Calculated properties

## Si–H bond of SiH2(GeH3)–H, a SiGe cluster model, cleaved by OH⁻ with N(CH3)4⁺ in water, 3 additional explicit water molecules, 1 M preassociated etchant, associative pathway
PBE0-D3(BJ)/SMD//B3LYP-D4 results
remark: this method missed its lab check; the change with temperature is unreliable
log10 of the Eyring rate constant per bond (s⁻¹) at 80 °C and 1 M preassociated etchant: 1.1

## zinc-blende GaAs (space group F-43m), As on Ga's site next to a vacancy of Ga, charge 0, spin 1/2, about C1 symmetry, nucleus: As with 3 Ga at 2.42 to 2.45 Å, 3.66 Å from the atom with the most spin
HSE06 results
remark: probably depends on the cell's size; the isotropic part lacks core polarization; in a test radical the isotropic part was over 25% off the all-electron value
A_iso(⁷⁵As): 76.0 MHz
⁷⁵As anisotropic hyperfine constant b (A∥ = a + 2b): 12.9 MHz

## cubic gallium phosphide, Li_{Ga} defect, spin-polarized, total moment 1 μB at charge state -1 and 0 μB at charge state -2
r2SCAN results
remark: depends on the cell's size; such values missed their lab check
spectral width of the emission at T = 0 K (e⁻ capture, initial q = -1): 0.12 eV
emission FWHM at 0 K for hole capture in charge state -2: 0.09 eV

## CH2C(CH2)N(ads) → CH2CN(ads) + CH2(ads) on NiSi(111) (Ni/Si termination, Ni precoverage 2.6 nm⁻²), A = 1.16 nm²
harmonic transition-state theory on r2SCAN+rVV10//rev-vdW-DF2 results
remark: the same calculation in rev-vdW-DF2 missed its lab check on clean surfaces' barriers; the barrier may be too low, as DFT didn't follow the whole path
log10 k_fwd (s⁻¹) at 200 °C: -3.3
log10 k_fwd (s⁻¹) at 300 °C: -0.3
log10 k_fwd (s⁻¹) at 400 °C: 1.8
log10(k_rev/s⁻¹) at 300 °C, per site at unit coverages: 0.6

## H-transfer step from adsorbed CCHCHCHCCHCHC to the Pt(111) surface, CCHCHCHCCHCHC* → CCHCHCCCHCHC* + H*
r2SCAN+rVV10//rev-vdW-DF2 results
remark: not checked against measurements
reaction energy with each species adsorbed separately: 0.04 eV

## 2H-MoS2 (space group P63/mmc), W on Mo's site next to a vacancy of S, 2H polytype, at the measured lattice, charge 0, atom: W with 5 S at 2.36 to 2.39 Å, part of the defect
r2SCAN results
W Bader charge q (ground state): 1.18 e

## gaseous SeH, name: selenium monohydride
binary-encounter-Bethe (BEB) theory on G0W0 levels//ωB97X-D3(BJ) results
remark: not checked against measurements
total cross section for ionization by electron impact at 70 eV: 4.85 Å²
total cross section for ionization by electron impact at 100 eV: 4.44 Å²
total cross section for ionization by electron impact at 200 eV: 3.23 Å²
total cross section for ionization by electron impact at 500 eV: 1.77 Å²
total cross section for ionization by electron impact at 1000 eV: 1.04 Å²

## 3.7 HF/nm² adsorbed on hydroxylated monoclinic ZrO2(001) with an initial bridging-OH coverage of 7.5 nm⁻², reaction HF(g) → HF(surface, split or whole), cell area 1.07 nm²
RPBE//r2SCAN+rVV10 results
remark: not checked against measurements
mean energy change of the reaction on going from zero to this coverage: -0.80 eV
mean reaction energy between 1.9 nm⁻² and this coverage: -0.76 eV

## amorphous Si2N2O surface bearing 1.7 NH2 groups, 3.4 OH groups and 3.4 NH groups per square nanometer, etch step (*NH)(*O)SiF2 + HF(g) → (*NH)SiF3 + *OH (HF breaking the Si-O back bond; once the site has reacted with 1 HF), at the Si initially bonded to F at 1.58 and 1.60 Å, O at 1.62 Å and N at 1.68 Å, breaking its 1.62 Å bond, 1.18 nm² cell
r2SCAN+rVV10 results
remark: this method missed its lab check on barriers; a higher saddle may lie on the way; its edge-sharing tetrahedra may be unusually reactive; one patch of a glass that a learned potential made; one site of one small amorphous model; the surface is metastable, as it has a lower form
E_act (adsorbed reactants → TS): 1.93 eV
E(TS) − E(separated reactants): 0.90 eV
back-reaction barrier: 1.13 eV

## rhombohedral bismuth selenide, Pb_{Bi} defect
DD-RSH-CAM + a hydrogenic model with r2SCAN's band mass results
remark: spin-orbit coupling matters here, and is left out; this method missed its lab check
acceptor ionization energy (0/-): 0.00 eV
acceptor level (0/-) below E_c: 0.75 eV

## Ga interstitial near the amorphous Al2O3/amorphous InGa3Zn2O8 interface, 1.3 Å into the amorphous InGa3Zn2O8 from interface 1, bonded to 4 O at charge +3, bonded to 1 Ga + 3 O at charge +1
HSE06 results
remark: one site in one model; one charge is only metastable; includes a wider rearrangement of the stack; the defect moves or rebonds away from this site; not converged with the cell's size; an unsure charge correction; this method missed its lab check; includes rebonding
ΔQ (+3/+1): 25.6 amu^½ Å

## the gas-phase ligand exchange PtH(MeCp)(CH3)2 + SiH4 → PtH2(MeCp)(CH3) + SiH3CH3
PBE0-D3(BJ) on a saddle from the learned potential OrbMol-v2 results
remark: not checked against measurements; DFT didn't confirm this saddle
electronic energy change from the separated reactants to the transition structure on the singlet potential energy surface: 145.4 kJ/mol

## (10-10) surface of AlN with one OH bonded to each outermost aluminum atom and one H to each outermost nitrogen atom, etch step *Al + *NH + HF(g) + H2O(g) → *Al-F + *NH-H + H2O(g) (HF splitting its H-F bond over Al and NH, with H2O as the proton's relay), in-plane cell area of 0.93 nm²
HSE06-D3(BJ)//r2SCAN+rVV10 results
remark: the surface is metastable, as it has a lower form
calculated band gap of the thin slab before the reaction step, including surface states: 5.85 eV
HOMO level of the slab before the etch step (E_vac = 0): -7.55 eV
lowest unoccupied level of the slab relative to the vacuum level before reaction: -1.69 eV

## SiH2I adsorbed on Si-terminated C54-TiSi2(111) precovered with 3.7 N(CH3)2 per nm², 1.36 nm² cell
rev-vdW-DF2 results
shortest adsorbate-surface Si-Si bond length: 2.31 Å
nearest surface Ti distance from adsorbate Si: 2.75 Å
nearest surface Ti distance from adsorbate H: 1.98 Å
maximum Si–H bond distance in the adsorbate: 1.60 Å
adsorbate Si–I bond length: 2.57 Å

## Ta4N3 (space group I4/mmm), Ir_{Ta} defect, defect rock-salt structure with ordered vacancies, lowest of the crystallographically distinct sites
PBEsol on r2SCAN geometries results
remark: not checked against measurements
defect formation energy of dissolved Ir, chemical potentials fixed by bulk Ir and bulk Ta: 3.10 eV

## HZO (space group Pc), O_{i}-Ta_{Hf} complex, polar orthorhombic phase, Hf and Zr in alternate (001) planes, charge -2, spin 1/2, about C1 symmetry, nucleus: Ta with 8 O at 2.00 to 2.65 Å, part of the defect and with the most spin
r2SCAN on HSE06 geometries results
spin density integrated over the atom's Voronoi cell: 0.647 electrons

## rhodium silicide (space group Pnma), Ar at a vacancy trap on the Rh sublattice, Ar at Rh vacancy, 3 Rh and 5 Si neighbours, host Si displaced off lattice sites, vacancy formation included, Ar gas and elemental Rh references
RPBE on rescaled r2SCAN geometries results
remark: not checked against measurements
solution energy E_sol excluding zero-point energy: 8.49 eV
zero-point-corrected dissolution energy (zero-point term from r²SCAN): 8.53 eV

## Co at the Σ = 9 (114)[1-10] symmetric tilt grain boundary in fcc Rh, substitutional at Rh site, 0.82 solute atoms/nm²
r2SCAN + Landauer transport results
remark: this method missed its lab check on pure metals' clean boundaries; what a magnetic solute adds depends strongly on the functional; may not be converged
spin-up channel area-specific resistance: 0.869 fΩ m²
spin-down specific resistance: 0.852 fΩ m²

## amorphous In-Ga-Zn-O (In:Ga:Zn = 5:1:6), O atom (bonded to 2 In and 1 Zn; to 1 In, 1 Ga and 1 Zn without the defect; 2.05 Å from the defect) at an O vacancy with one H 3.2 Å away (charge -1; as H on metal; the missing O was bonded to 1 In, 1 Ga and 1 Zn; the metals nearest to the vacant site are In at 1.7 Å, In at 2.0 Å, In at 2.3 Å, Zn at 2.3 Å and Zn at 3.7 Å)
LAK on r2SCAN geometries results
remark: such values missed their lab check; a learned potential made the glass; the structure isn't a minimum in HSE06; metals trap two of the electrons, and in HSE06 such forms are almost never as stable as charge +1
¹⁷O NMR quadrupolar coupling parameter C_Q: 3.55 MHz

## wurtzite InN (space group P63mc), B on In's site, charge +1, 1 unpaired electron, B relaxed off the site
r2SCAN results
off-centre shift of boron relative to the lattice site: 0.62 Å

## initially clean buckled-dimer Si(100)-p(2×2) with 13.5 F atoms added per nm², one impact of a neutral 15 eV Ar atom, θ_i = 0°, aim point 0.1 Å off the centre of the largest gap between the top atoms, impact parameters 1.44 Å to F (0.5 Å below the top) and 0.89 Å to Si (3.5 Å below the top), T = 0 K, depth zero at the host's topmost atom and positive inward
r2SCAN molecular dynamics results
remark: one trajectory, not a mean
slab KE at t = 1.3 fs: 0.00 eV
slab KE at t = 8.9 fs: 0.00 eV
slab KE at t = 16.6 fs: 0.00 eV
slab KE at t = 24.3 fs: 0.06 eV
slab KE at t = 32.6 fs: 0.97 eV
slab KE at t = 41.7 fs: 2.69 eV

## Sn-doped AlP (F-43m, 7.6×10²⁰ cm⁻³, 3.12% of Al sites substituted), periodically doped with neutral impurities, r2SCAN cell parameters from before doping, excluding SOC
TASK on r2SCAN geometries results
remark: the same calculation in HSE06 missed its lab check
calculated band gap change of the undoped host at the same electron concentration in a jellium background: -0.049 eV
electron optical mass in the jellium-doped pure host at equal carrier density: 0.400 mₑ
intraband plasma frequency of the pure host at equal electron doping with a homogeneous neutralizing background: 1.62 eV

## amorphous In-Ga-Zn-O (In:Ga:Zn = 1:4:1), Ga atom (bonded to 5 O; 3.82 Å from the defect) at an O vacancy (charge +2; the missing O was bonded to 1 Ga and 2 Zn; nearest metals Ga at 2.2 Å, Zn at 2.4 Å, Zn at 2.6 Å, Ga at 3.2 Å and Ga at 3.5 Å)
HSE06 on r2SCAN geometries results
remark: such values missed their lab check; a learned potential made the glass; includes a lasting rearrangement of the glass
C_Q(⁷¹Ga): 19.6 MHz

## Al7BN8 (space group Cm), Be on Al's site, an ordered alloy, on the 4b site with 4 N neighbours at a mean 1.90 Å
DD-RSH-CAM results
remark: this method missed its lab check
triple donor level (3+/2+) above E_v: 0.43 eV
triple donor level (3+/2+) below E_c: 5.47 eV
double donor level (2+/+) above E_v: 1.35 eV
double donor level (2+/+) below E_c: 4.54 eV
transition level (+/-) above E_v: 2.48 eV
transition level (+/-) below E_c: 3.41 eV